Simulation summary

Zr4C3O (Cmmm) was studied in SevenNet-0 (machine-learned potential), where its incompressibility equals 239 GPa.
Y3Cu4Si3Ge (Imm2) was studied in SevenNet-0 (machine-learned potential), where its incompressibility equals 109 GPa.
Cs3RbPd2H8 (P-4) was studied in PBEsol, where its incompressibility equals 13 GPa.
YSc2PtGa3Ge2 (Amm2) was studied in SevenNet-0 (machine-learned potential), where its incompressibility equals 83 GPa.
Within HSE06, MgFe6P4 (P-6m2) is found to have an incompressibility of 240 GPa.
CrTe2I (C2/m) was studied in rVV10, where its incompressibility equals 25 GPa.
FeCo2Ni (P3m1) was studied in PBEsol (remark: doubtful), where its incompressibility equals 225 GPa.
Ba2Au (Fd-3m) was studied in SevenNet-0 (machine-learned potential), where its incompressibility equals 15 GPa.
Cs3Ag3AsP (R3m) was studied in PBEsol, where its incompressibility equals 23 GPa.
Within PET-OMat-S (machine-learned potential), ordered BaSr0.75Ca0.25Bi (I-42m) is found to have an incompressibility of 21 GPa.
Within r2SCAN, Nb4Fe2NiPtSn4 (I-4) is found to have an incompressibility of 167 GPa.
Within SevenNet-0 (machine-learned potential), ordered Ge2Sn0.5Si0.5N4 (R3m) is found to have an incompressibility of 216 GPa.